{"compound": "monoclinic ZrO2", "system": "Te-for-O substitution, on the O site with 3 Zr neighbours at a mean 2.09 Å, net spin 1 μB at charge +1 and 0 μB at charge 0", "method": "r2SCAN meta-GGA", "remark": "it has rearranged away from the named sites; one charge is never the lowest (negative U); from an extrapolated curve; such barriers missed their lab check, and real ones can be far lower", "classical thermal barrier for electron capture from the 1D configuration-coordinate model, starting charge state +1 [eV]": 0.33}
{"compound": "gaseous Nb(NMe2)3", "system": "name: tris(dimethylamido)niobium", "method": "ωB97M-V//ωB97X-D3(BJ)", "remark": "a ground state's spin is unsure", "Nb-centred 4d character of the orbital holding the additional electron in the structurally relaxed anion [%]": 95, "r_rms (added-electron orbital, anion at its optimized geometry) [Å]": 1.4}
{"compound": "gallium interstitial in hydrogenated SiCN glass, 21 at.% hydrogen", "system": "charge 0, mean over cells' lowest sites", "method": "DD-PBE0 on r2SCAN geometries", "remark": "not checked against measurements; the glass is a bond-switching model; the guest binds to a flaw of the glass in some cells; the glass settled further in some cells", "incorporation energy relative to an isolated Ga atom [eV]": -2.44}
{"compound": "ZnInGaO4", "space_group": "R3m", "system": "Sb on Ga's site, ordered model, charge +2, no free-carrier scattering, 1e20 defects/cm³, averaged over directions", "method": "r2SCAN + T-matrix and Boltzmann transport", "remark": "this method missed its lab check on dopants that give free carriers; the defect's scattering is probably a little low; the real, disordered material conducts heat much less well", "kL (T = 200 K) [W/m·K]": 36.0, "kL (T = 400 K) [W/m·K]": 15.7, "kL (T = 600 K) [W/m·K]": 10.2}